Calculated properties

Crystal  System  Functional  Remark  E_t − E_v (+4/-2), a-In2O3 [eV]
N on O's site with added F near the interface of amorphous HfO2 on amorphous In2O3  0.6 Å into the amorphous In2O3 from interface 1  HISS  one site in one model; the glass itself may hold the carrier; the defect moves or rebonds away from this site; an unsure charge correction; its depth differs with its charge; the same calculation in HSE06 missed its lab check  2.95